Relaxed structures from a DFT study of interstitial O near the interface of SiO2 on the polar faces of 4H-SiC (model 3)

They can include metastable forms and reference structures, such as a clean host or a free molecule. Learned potentials proposed many of the starting structures, and made any amorphous part.

A periodic cell (C91H8O63Si119), relaxed in r2SCAN:
281
Lattice="11.0972 0 0 -0.4268 11.089 0 -0.2774 0.1456 26.3739" pbc="T T T"
C 4.132 4.484 0.593
C 3.283 7.472 0.578
C 0.047 0.039 0.733
C 8.042 0.776 0.655
C 5.038 1.511 0.683
C 1.968 2.17 0.737
C 10.138 2.998 0.711
C 7.143 3.75 0.661
C 1.163 5.207 0.729
C 6.322 6.696 0.744
C 5.518 9.633 0.662
C 9.308 5.952 0.775
C 0.342 8.159 0.778
C 8.52 8.971 0.805
C 2.423 10.396 0.828
Si 3.725 2.737 1.218
Si 9.781 1.25 1.259
Si 6.746 2.013 1.294
Si 0.734 3.484 1.319
Si 8.858 4.228 1.304
Si 5.859 4.968 1.288
Si 2.874 5.726 1.252
Si 8.04 7.19 1.325
Si 5.022 7.928 1.285
Si 4.198 10.87 1.268
Si -0.095 6.442 1.353
Si 2.038 8.644 1.362
Si 10.239 9.433 1.394
Si 7.184 10.172 1.353
Si 1.633 0.53 1.607
C 3.733 2.742 3.147
C 9.739 1.261 3.186
C 6.737 2.005 3.185
C 0.754 3.482 3.212
C 8.866 4.221 3.2
C 5.871 4.963 3.177
C 2.894 5.713 3.164
C -0.085 6.444 3.238
C 8.03 7.201 3.211
C 5.021 7.925 3.183
C 7.176 10.15 3.225
C 4.178 10.87 3.185
C 2.05 8.65 3.25
C 10.188 9.412 3.273
C 1.622 0.526 3.398
Si 6.309 0.281 3.836
Si 8.448 2.494 3.824
Si 5.446 3.238 3.803
Si 2.468 3.98 3.807
Si 10.576 4.722 3.848
Si 7.588 5.46 3.82
Si 4.597 6.197 3.811
Si 6.739 8.417 3.828
Si 3.753 9.151 3.85
Si 3.353 1.028 3.871
Si 0.32 1.777 3.894
Si 1.622 6.928 3.86
Si 9.739 7.681 3.865
Si 0.779 9.868 3.939
Si 8.889 10.638 3.861
C 6.307 0.275 5.733
C 8.445 2.498 5.725
C 5.452 3.235 5.704
C 2.472 3.971 5.707
C 10.585 4.727 5.746
C 7.592 5.46 5.718
C 4.604 6.194 5.705
C 6.744 8.412 5.718
C 3.753 9.149 5.749
C 3.337 1.02 5.759
C 0.328 1.771 5.776
C 1.628 6.931 5.756
C 9.737 7.681 5.757
C 0.775 9.88 5.818
C 8.879 10.634 5.755
Si 6.731 2.004 6.341
Si 8.876 4.23 6.348
Si 5.881 4.963 6.332
Si 2.904 5.685 6.344
Si 5.043 7.913 6.342
Si 1.618 0.536 6.401
Si 9.72 1.272 6.377
Si 3.751 2.747 6.352
Si 0.769 3.498 6.374
Si -0.079 6.454 6.385
Si 8.027 7.185 6.352
Si 2.057 8.646 6.417
Si 10.152 9.402 6.407
Si 7.165 10.132 6.36
Si 4.176 10.87 6.379
C 6.725 1.999 8.225
C 3.742 2.734 8.233
C 8.885 4.238 8.231
C 5.883 4.959 8.22
C 2.908 5.673 8.22
C 8.041 7.189 8.236
C 5.053 7.903 8.218
C 7.159 10.126 8.25
C 1.604 0.539 8.296
C 9.717 1.273 8.255
C 0.772 3.503 8.266
C -0.069 6.472 8.282
C 2.057 8.645 8.334
C 10.149 9.415 8.299
C 4.159 10.862 8.267
Si 7.173 3.731 8.83
Si 6.347 6.681 8.849
Si 3.364 7.375 8.847
Si 10.984 0.055 8.932
Si 8.01 0.767 8.86
Si 5.009 1.504 8.869
Si 2.045 2.271 8.914
Si 10.156 2.997 8.872
Si 4.178 4.439 8.867
Si 1.206 5.232 8.901
Si 9.323 5.969 8.881
Si 8.443 8.906 8.915
Si 5.445 9.627 8.874
Si 2.447 10.389 8.937
Si 0.329 8.201 8.965
C 7.993 0.758 10.735
C 7.186 3.725 10.694
C 6.422 6.654 10.727
C 3.595 7.133 10.694
C 10.952 0.086 10.849
C 4.999 1.475 10.753
C 2.036 2.315 10.828
C 10.157 3.001 10.753
C 4.207 4.363 10.757
C 1.219 5.269 10.802
C 9.366 5.979 10.767
C 8.408 8.909 10.833
C 5.412 9.607 10.762
C 2.394 10.477 10.834
C 0.233 8.274 10.885
Si 6.716 2.003 11.285
Si 8.893 4.249 11.312
Si 5.905 4.945 11.299
Si 9.647 1.311 11.435
Si 0.741 3.548 11.413
Si 2.962 5.556 11.448
Si 8.07 7.141 11.439
Si 5.159 7.841 11.373
Si 7.115 10.135 11.39
Si 4.144 10.853 11.404
Si 1.556 0.628 11.463
Si 3.777 2.715 11.469
Si -0.053 6.507 11.473
Si 10.057 9.478 11.531
O 2.785 7.807 11.625
Si 1.74 8.987 11.699
C 6.698 2.005 13.097
C 8.897 4.271 13.135
C 5.849 4.992 13.116
C 0.696 3.558 13.295
C 5.007 7.887 13.255
C 7.099 10.126 13.266
C 4.154 10.892 13.28
C 1.554 0.634 13.356
C 9.588 1.328 13.366
C 2.869 5.687 13.416
C -0.068 6.522 13.387
C 8.019 7.123 13.369
C 3.777 2.782 13.458
C 10.092 9.503 13.506
C 1.946 8.86 13.606
Si 6.284 0.346 13.777
Si 3.323 1.033 13.936
Si 0.207 1.849 13.864
Si 8.264 2.674 13.863
Si 5.632 3.31 13.893
Si 10.501 4.796 13.888
Si 7.525 5.279 13.883
Si 4.624 6.146 13.859
Si 6.717 8.362 13.851
Si 2.382 3.943 14.044
Si 1.64 7.038 14.037
Si 9.698 7.712 14.029
Si 3.806 9.181 13.974
Si 8.725 10.694 14.011
Si 0.699 10.084 14.199
C 7.149 3.743 15.111
O 6.388 0.568 15.396
O 0.07 1.936 15.479
O 10.189 4.874 15.518
O 4.834 5.938 15.477
H 9.702 7.669 15.512
O 6.693 8.261 15.478
O 3.374 0.829 15.556
O 4.211 9.14 15.6
O 8.406 10.715 15.644
O 2.039 3.693 15.681
O 1.812 7.165 15.681
O 0.847 10.378 15.837
H 7.156 3.737 16.196
Si 0.998 2.721 16.539
Si 5.53 8.745 16.499
Si 7.054 11.126 16.462
Si 2.341 0.238 16.651
Si 10.484 4.938 17.105
Si 4.699 6.038 17.076
Si 1.871 6.761 17.245
O 6.264 9.96 17.288
O 1.713 1.553 17.382
O 7.851 1.231 17.465
O -0.023 3.491 17.529
O 0.56 5.927 17.511
O 3.171 5.859 17.526
O 5.197 7.528 17.51
O 5.512 4.855 17.797
O 2.685 10.575 17.838
O 9.291 5.542 18.024
O 1.84 7.869 18.427
Si 7.586 1.678 18.973
O 7.045 3.198 19.051
Si 5.723 4.115 19.217
O 10.509 7.668 19.439
Si 9.621 6.294 19.453
Si 2.579 10.544 19.452
O 4.468 3.181 19.641
O 6.513 0.694 19.703
Si 0.917 8.225 19.727
O 8.993 1.587 19.771
O 3.84 9.628 19.917
O 1.161 9.835 19.869
O 8.179 6.696 20.041
O 3.071 0.944 20.1
O 5.966 5.245 20.343
O 10.421 5.179 20.338
O 5.887 7.897 20.514
Si 3.855 2.192 20.781
Si 6.765 6.572 20.799
Si 4.778 8.95 21.046
O 1.362 7.612 21.172
Si 6.281 0.615 21.318
Si 9.068 1.677 21.378
O 5.04 1.572 21.699
O 2.918 3.054 21.767
O 9.441 3.174 21.808
Si 10.359 4.497 21.801
O 5.572 10.175 21.771
O 10.14 0.642 21.99
O 7.62 1.232 21.986
O 3.815 8.138 22.047
O 2.816 5.7 22.094
Si 2.477 7.274 22.297
O 0.696 4.169 22.441
O 7.085 6.398 22.383
Si 2.297 4.264 22.629
O 9.622 5.558 22.749
O 8.749 9.624 23.245
Si 8.246 5.995 23.423
Si 9.513 11.044 23.432
O 2.023 7.588 23.86
O -0.114 11.004 24.102
O 2.702 4.194 24.212
O 8.677 7.268 24.304
Si 8.07 8.732 24.413
O 9.044 0.821 24.453
O 7.767 4.905 24.486
O 6.463 8.609 24.513
O 7.155 2.419 24.649
O 5.281 4.113 24.597
O 3.97 9.103 24.677
O 5.971 11.094 24.654
O 4.094 6.399 24.75
Si 3.179 7.723 25.045
Si 3.925 4.816 25.101
Si 7.606 0.982 25.177
Si 6.763 3.864 25.183
Si 5.396 9.665 25.181
Si 0.833 0.376 25.551
O 1.374 1.95 25.69
O 8.555 9.43 25.781
O 1.756 10.531 25.776
H 4.769 1.636 25.958
H 9.893 3.166 25.986
H 0.833 5.347 26.004
H 6.063 6.841 26.022
H 9.069 6.112 26.06
H 0.065 8.318 26.054

A periodic cell (C91H8O63Si119), relaxed in r2SCAN:
281
Lattice="11.0972 0 0 -0.4268 11.089 0 -0.2774 0.1456 26.3739" pbc="T T T"
C 4.113 4.512 0.596
C 3.259 7.501 0.577
C 0.027 0.074 0.733
C 8.021 0.808 0.658
C 5.019 1.542 0.687
C 1.949 2.202 0.741
C 10.119 3.033 0.715
C 7.125 3.782 0.666
C 1.142 5.24 0.735
C 6.296 6.725 0.741
C 5.496 9.662 0.662
C 9.286 5.987 0.781
C 0.319 8.192 0.779
C 8.496 9.003 0.803
C 2.404 10.427 0.833
Si 3.706 2.768 1.225
Si 9.761 1.285 1.26
Si 6.727 2.045 1.297
Si 0.716 3.516 1.323
Si 8.839 4.262 1.309
Si 5.838 4.999 1.293
Si 2.855 5.756 1.254
Si 8.012 7.223 1.32
Si 4.997 7.958 1.286
Si 4.177 10.901 1.27
Si -0.117 6.476 1.359
Si 2.015 8.674 1.364
Si 10.215 9.469 1.387
Si 7.16 10.204 1.353
Si 1.613 0.562 1.61
C 9.718 1.301 3.186
C 6.716 2.04 3.187
C 3.714 2.775 3.156
C 0.739 3.515 3.218
C 8.845 4.258 3.204
C 5.848 4.997 3.184
C 2.874 5.744 3.169
C -0.114 6.482 3.246
C 7.993 7.239 3.204
C 4.991 7.957 3.183
C 7.149 10.185 3.224
C 4.156 10.903 3.188
C 2.023 8.68 3.252
C 10.16 9.454 3.262
C 1.602 0.559 3.401
Si 6.286 0.318 3.837
Si 8.428 2.531 3.826
Si 5.428 3.272 3.81
Si 2.452 4.013 3.819
Si 10.557 4.75 3.849
Si 7.566 5.497 3.822
Si 4.573 6.231 3.823
Si 9.696 7.73 3.847
Si 6.701 8.456 3.83
Si 3.333 1.062 3.877
Si 0.3 1.811 3.899
Si 1.602 6.956 3.864
Si 3.726 9.184 3.852
Si 0.751 9.901 3.933
Si 8.861 10.681 3.856
C 6.283 0.316 5.731
C 8.428 2.54 5.726
C 5.438 3.271 5.713
C 2.465 4.003 5.727
C 7.573 5.5 5.72
C 4.579 6.227 5.724
C 9.67 7.748 5.726
C 6.687 8.458 5.723
C 3.717 9.185 5.748
C 8.844 10.688 5.747
C 3.32 1.054 5.766
C 0.315 1.805 5.782
C 10.574 4.755 5.75
C 1.604 6.951 5.766
C 0.742 9.911 5.808
Si 6.72 2.039 6.346
Si 8.862 4.268 6.35
Si 5.868 4.997 6.342
Si -0.145 6.518 6.307
Si 7.966 7.237 6.346
Si 1.603 0.559 6.4
Si 9.703 1.319 6.382
Si 3.745 2.776 6.37
Si 0.77 3.527 6.388
Si 2.888 5.712 6.38
Si 4.988 7.95 6.37
Si 2.021 8.675 6.408
Si 10.11 9.463 6.395
Si 7.135 10.175 6.361
Si 4.159 10.902 6.379
C 10.697 6.784 8.121
C 6.729 2.031 8.23
C 8.895 4.285 8.232
C 5.907 4.984 8.231
C 7.901 7.27 8.227
C 1.61 0.528 8.295
C 9.71 1.344 8.26
C 3.76 2.754 8.258
C 0.817 3.454 8.283
C 2.981 5.667 8.272
C 4.958 7.941 8.263
C 1.999 8.654 8.296
C 10.078 9.55 8.28
C 7.129 10.173 8.251
C 4.153 10.887 8.263
Si 7.189 3.757 8.839
Si 9.152 6.058 8.843
Si 10.97 0.123 8.933
Si 8.012 0.804 8.864
Si 5.022 1.522 8.879
Si 2.08 2.215 8.931
Si 10.174 3.045 8.896
Si 4.244 4.455 8.899
Si 6.256 6.733 8.87
Si 3.273 7.411 8.944
Si 0.239 8.348 8.91
Si 8.408 8.96 8.912
Si 5.429 9.658 8.886
Si 2.456 10.376 8.921
Si 1.496 4.96 9.097
O 0.435 6.138 9.05
C 8.022 0.766 10.738
C 7.198 3.745 10.703
C 9.329 5.986 10.729
C 6.326 6.707 10.749
C -0.102 0.066 10.847
C 5.022 1.514 10.764
C 2.083 2.237 10.846
C 10.189 2.994 10.775
C 4.205 4.458 10.801
C 0.33 8.216 10.837
C 8.459 8.907 10.828
C 5.452 9.637 10.773
C 2.471 10.378 10.816
C 3.303 7.398 10.857
C 1.319 5.107 10.963
Si 6.746 2.015 11.292
Si 8.914 4.251 11.31
Si 5.918 4.972 11.324
Si 9.686 1.291 11.439
Si -0.025 6.433 11.38
Si 8.042 7.158 11.435
Si 5.033 7.906 11.403
Si 7.164 10.135 11.392
Si 4.185 10.873 11.401
Si 1.626 0.524 11.457
Si 3.795 2.752 11.489
Si 0.788 3.442 11.494
Si 2.051 8.672 11.492
Si 10.155 9.432 11.519
Si 2.954 5.659 11.565
C 6.741 1.993 13.102
C 8.936 4.254 13.135
C 5.889 4.98 13.14
C 1.626 0.565 13.34
C -0.03 6.469 13.343
C 5.051 7.873 13.278
C 7.157 10.107 13.267
C 4.208 10.871 13.285
C 9.633 1.291 13.366
C 0.734 3.476 13.358
C 8.049 7.107 13.364
C 2.096 8.703 13.435
C 3.819 2.765 13.474
C 2.917 5.659 13.511
C 10.17 9.453 13.483
Si 6.341 0.328 13.779
Si 3.38 1.007 13.937
Si 0.257 1.762 13.884
Si 8.312 2.651 13.865
Si 5.679 3.293 13.909
Si 10.547 4.753 13.89
Si 7.57 5.262 13.893
Si 4.679 6.134 13.903
Si 6.764 8.35 13.853
Si 1.665 6.977 14.043
Si 9.75 7.664 13.998
Si 3.871 9.147 13.974
Si 8.793 10.652 14.009
Si 2.417 3.889 14.094
Si 0.825 9.971 14.082
C 7.202 3.723 15.121
O 6.455 0.553 15.396
O 0.108 1.803 15.496
O 10.255 4.836 15.525
O 4.95 5.947 15.507
H 9.745 7.621 15.481
O 6.727 8.265 15.481
O 3.435 0.829 15.561
O 4.237 9.127 15.61
O 8.468 10.679 15.643
O 2.07 3.596 15.724
O 1.734 7.181 15.685
O 1.035 10.216 15.731
H 7.214 3.715 16.207
Si 5.568 8.749 16.507
Si 7.121 11.107 16.461
Si 2.416 0.142 16.613
Si 1.02 2.607 16.557
Si 10.539 4.863 17.115
Si 4.753 6.056 17.096
Si 1.875 6.739 17.235
O 6.31 9.959 17.293
O 1.719 1.411 17.376
O 7.916 1.209 17.47
O -0.011 3.392 17.525
O 3.209 5.88 17.469
O 5.242 7.544 17.536
O 0.637 5.813 17.552
O 5.537 4.869 17.834
O 2.758 10.508 17.822
O 9.343 5.488 18.02
O 1.839 7.843 18.416
Si 7.613 1.66 18.97
O 7.051 3.172 19.037
Si 5.739 4.095 19.235
Si 9.637 6.261 19.443
O 10.518 7.641 19.422
Si 2.598 10.52 19.434
O 4.477 3.165 19.641
O 6.543 0.668 19.696
Si 0.921 8.212 19.713
O 9.01 1.602 19.788
O 1.168 9.823 19.832
O 3.845 9.605 19.938
O 8.183 6.663 20.004
O 3.079 0.927 20.071
O 5.992 5.204 20.382
O 10.427 5.168 20.362
O 5.894 7.864 20.512
Si 3.858 2.169 20.772
Si 6.786 6.549 20.797
Si 4.792 8.922 21.053
O 1.371 7.617 21.163
Si 6.291 0.589 21.309
Si 9.059 1.695 21.394
O 5.038 1.532 21.684
O 2.931 3.037 21.766
O 9.402 3.197 21.838
Si 10.36 4.493 21.827
O 5.597 10.147 21.767
O 10.141 0.672 22.006
O 7.615 1.227 21.99
O 2.791 5.688 22.094
O 3.83 8.108 22.056
Si 2.474 7.267 22.296
O 0.696 4.122 22.445
O 7.13 6.405 22.376
Si 2.298 4.242 22.628
O 9.665 5.572 22.79
O 8.731 9.651 23.246
Si 8.274 6.011 23.436
Si 9.499 11.068 23.442
O 2.008 7.602 23.851
O -0.129 11.022 24.112
O 2.705 4.188 24.212
O 8.675 7.296 24.313
Si 8.052 8.755 24.412
O 9.029 0.848 24.459
O 7.78 4.923 24.496
O 6.445 8.627 24.514
O 5.281 4.157 24.599
O 7.134 2.445 24.653
O 3.953 9.125 24.674
O 5.958 11.115 24.653
O 4.068 6.419 24.75
Si 3.158 7.746 25.041
Si 3.913 4.836 25.103
Si 7.588 1.007 25.179
Si 6.758 3.894 25.188
Si 5.378 9.687 25.18
Si 0.817 0.407 25.556
O 1.359 1.981 25.693
O 8.529 9.464 25.778
O 1.739 10.561 25.782
H 4.748 1.67 25.962
H 9.877 3.205 25.99
H 0.809 5.382 26.01
H 6.03 6.866 26.02
H 9.051 6.146 26.067
H 0.043 8.344 26.055

A periodic cell (C91H8O63Si119, charge +1, net moment 1 μB), relaxed in r2SCAN:
281
Lattice="11.0972 0 0 -0.4268 11.089 0 -0.2774 0.1456 26.3739" pbc="T T T"
C 8.033 0.788 0.642
C 7.137 3.761 0.647
C 4.128 4.499 0.571
C 3.278 7.489 0.559
C 5.512 9.648 0.643
C 0.037 0.051 0.717
C 5.035 1.526 0.657
C 1.963 2.177 0.699
C 10.126 3.008 0.693
C 1.157 5.218 0.701
C 6.315 6.708 0.724
C 9.297 5.961 0.759
C 0.332 8.173 0.75
C 8.507 8.983 0.785
C 2.421 10.422 0.798
Si 9.764 1.263 1.249
Si 3.725 2.755 1.191
Si 2.867 5.74 1.227
Si 4.198 10.889 1.248
Si 6.74 2.028 1.28
Si 0.716 3.5 1.296
Si 8.845 4.241 1.294
Si 5.854 4.981 1.269
Si -0.109 6.454 1.328
Si 8.029 7.202 1.307
Si 5.017 7.944 1.264
Si 2.025 8.657 1.335
Si 7.173 10.188 1.339
Si 10.221 9.443 1.372
Si 1.614 0.547 1.59
C 3.727 2.753 3.118
C 2.884 5.725 3.135
C 9.729 1.274 3.176
C 6.728 2.02 3.174
C 0.741 3.493 3.183
C 8.856 4.234 3.191
C 5.865 4.975 3.159
C -0.1 6.457 3.211
C 8.021 7.213 3.196
C 5.016 7.942 3.158
C 2.038 8.673 3.217
C 10.171 9.424 3.248
C 7.167 10.165 3.212
C 4.173 10.892 3.163
C 1.615 0.549 3.375
Si 6.301 0.298 3.826
Si 8.437 2.509 3.818
Si 5.437 3.255 3.791
Si 2.455 3.983 3.77
Si 10.564 4.737 3.834
Si 7.576 5.474 3.813
Si 4.59 6.213 3.781
Si 1.605 6.944 3.819
Si 6.732 8.433 3.809
Si 3.747 9.173 3.814
Si 3.347 1.047 3.856
Si 0.306 1.794 3.883
Si 9.726 7.694 3.853
Si 0.757 9.894 3.902
Si 8.876 10.652 3.852
C 6.302 0.293 5.724
C 3.331 1.038 5.749
C 8.437 2.512 5.721
C 5.441 3.254 5.698
C 2.454 3.959 5.654
C 10.577 4.739 5.734
C 7.579 5.474 5.715
C 4.594 6.211 5.67
C 1.609 6.951 5.703
C 6.742 8.43 5.699
C 3.745 9.177 5.705
C 8.869 10.646 5.749
C 0.318 1.786 5.766
C 9.725 7.692 5.751
C 0.744 9.917 5.764
Si 2.88 5.669 6.247
Si 6.724 2.022 6.34
Si 3.74 2.766 6.35
Si 8.867 4.243 6.348
Si 5.865 4.983 6.332
Si 5.041 7.94 6.291
Si 2.023 8.693 6.318
Si 1.611 0.553 6.39
Si 9.713 1.283 6.375
Si 0.761 3.509 6.369
Si -0.084 6.464 6.374
Si 8.014 7.197 6.356
Si 10.145 9.414 6.399
Si 7.159 10.148 6.358
Si 4.174 10.89 6.367
C 2.872 5.657 8.076
C 6.719 2.022 8.227
C 3.731 2.772 8.242
C 8.874 4.253 8.234
C 5.857 4.99 8.23
C 8.014 7.203 8.248
C 5.037 7.943 8.176
C 2.026 8.708 8.185
C 1.608 0.55 8.292
C 9.717 1.281 8.254
C 0.767 3.515 8.267
C -0.073 6.477 8.279
C 10.155 9.415 8.297
C 7.156 10.136 8.253
C 4.165 10.89 8.26
Si 3.302 7.414 8.508
Si 7.155 3.758 8.839
Si 10.993 0.055 8.931
Si 8.008 0.781 8.862
Si 5.001 1.537 8.874
Si 2.041 2.279 8.922
Si 10.153 3.007 8.877
Si 4.134 4.502 8.874
Si 1.216 5.244 8.909
Si 9.31 5.984 8.886
Si 6.299 6.716 8.867
Si 0.363 8.198 8.943
Si 8.451 8.914 8.921
Si 5.441 9.65 8.882
Si 2.462 10.388 8.91
O 3.033 7.033 10.023
C 7.997 0.774 10.736
C 7.153 3.767 10.705
C 10.979 0.067 10.844
C 4.986 1.537 10.764
C 2.039 2.285 10.838
C 10.147 3 10.76
C 4.118 4.51 10.804
C 1.197 5.239 10.849
C 9.321 5.994 10.775
C 6.296 6.731 10.76
C 8.457 8.909 10.84
C 5.436 9.643 10.781
C 2.45 10.392 10.828
C 0.363 8.22 10.886
Si 6.714 2.031 11.293
Si 8.876 4.258 11.325
Si 5.853 4.997 11.327
C 3.294 7.449 11.328
Si 9.661 1.3 11.434
Si 0.737 3.518 11.443
Si 7.153 10.144 11.403
Si 4.163 10.891 11.414
Si 1.598 0.56 11.46
Si 3.749 2.784 11.493
Si -0.072 6.485 11.484
Si 8.018 7.168 11.456
Si 5.069 7.946 11.53
Si 10.149 9.443 11.532
Si 2.856 5.654 11.687
Si 2.007 8.757 11.676
C 6.712 2.006 13.103
C 8.907 4.265 13.149
C 5.845 4.995 13.147
C 1.594 0.587 13.347
C 0.708 3.518 13.33
C 7.137 10.119 13.28
C 4.185 10.885 13.305
C 9.607 1.309 13.352
C -0.058 6.498 13.403
C 8.024 7.118 13.39
C 5.055 7.9 13.387
C 3.784 2.776 13.489
C 10.143 9.471 13.498
C 2.856 5.633 13.619
C 2.057 8.757 13.579
Si 6.319 0.344 13.793
Si 0.227 1.798 13.867
Si 8.279 2.664 13.873
Si 5.642 3.304 13.916
Si 10.516 4.771 13.916
Si 7.531 5.271 13.906
Si 6.761 8.373 13.924
Si 3.345 1.02 13.956
Si 4.646 6.141 13.955
Si 9.714 7.692 14.041
Si 8.77 10.68 14.017
Si 2.373 3.888 14.148
Si 1.63 6.997 14.138
Si 3.86 9.183 14.06
Si 0.771 10.015 14.15
C 7.165 3.732 15.126
O 6.436 0.568 15.407
O 0.057 1.83 15.477
O 10.239 4.864 15.546
O 4.957 5.957 15.547
H 9.703 7.662 15.522
O 6.76 8.305 15.549
O 3.376 0.826 15.579
O 8.454 10.721 15.649
O 4.251 9.17 15.681
O 2.006 3.582 15.759
O 1.682 7.193 15.771
O 0.928 10.274 15.789
H 7.173 3.727 16.212
Si 7.111 11.146 16.479
Si 0.94 2.606 16.581
Si 5.587 8.78 16.569
Si 2.354 0.167 16.651
Si 10.507 4.873 17.143
Si 4.762 6.076 17.139
Si 1.859 6.72 17.309
O 6.32 10.004 17.337
O 1.648 1.427 17.409
O 7.899 1.267 17.466
O -0.114 3.374 17.535
O 3.218 5.896 17.507
O 0.652 5.748 17.615
O 5.255 7.563 17.578
O 2.704 10.519 17.842
O 5.553 4.889 17.867
O 9.315 5.542 18.014
O 1.816 7.825 18.482
Si 7.611 1.685 18.98
O 7.061 3.198 19.08
Si 5.736 4.106 19.265
O 10.482 7.662 19.448
Si 9.604 6.281 19.455
Si 2.573 10.525 19.456
O 4.474 3.163 19.639
O 6.542 0.684 19.695
O 9.015 1.601 19.783
Si 0.884 8.221 19.759
O 3.832 9.613 19.931
O 1.148 9.828 19.873
O 8.149 6.668 20.018
O 3.068 0.932 20.088
O 10.396 5.169 20.349
O 5.963 5.206 20.425
O 5.863 7.865 20.528
Si 3.858 2.172 20.776
Si 6.758 6.556 20.819
Si 4.768 8.933 21.057
O 1.314 7.62 21.211
Si 6.291 0.595 21.308
Si 9.065 1.687 21.388
O 5.044 1.544 21.688
O 2.932 3.044 21.766
O 9.409 3.186 21.842
Si 10.352 4.492 21.814
O 5.581 10.156 21.766
O 10.152 0.661 21.991
O 7.625 1.212 21.991
O 2.791 5.699 22.087
O 3.792 8.135 22.059
Si 2.452 7.271 22.304
O 0.694 4.135 22.43
O 7.118 6.428 22.397
Si 2.293 4.252 22.614
O 9.657 5.569 22.779
O 8.736 9.633 23.228
Si 8.273 6.01 23.433
Si 9.508 11.047 23.418
O 2.006 7.584 23.871
O -0.12 10.988 24.092
O 2.701 4.195 24.202
O 8.69 7.285 24.322
Si 8.061 8.741 24.397
O 9.053 0.825 24.453
O 7.779 4.921 24.493
O 6.454 8.613 24.499
O 7.164 2.432 24.635
O 5.286 4.125 24.58
O 5.971 11.106 24.638
O 4.098 6.41 24.735
O 3.96 9.119 24.667
Si 3.179 7.73 25.027
Si 3.927 4.826 25.075
Si 7.607 0.991 25.158
Si 6.767 3.876 25.165
Si 5.391 9.678 25.157
Si 0.812 0.386 25.531
O 1.371 1.962 25.672
O 8.534 9.455 25.765
O 1.764 10.578 25.763
H 4.776 1.651 25.932
H 9.87 3.174 25.968
H 0.825 5.358 25.976
H 9.05 6.116 26.045
H 6.058 6.852 26.002
H 0.048 8.329 26.026
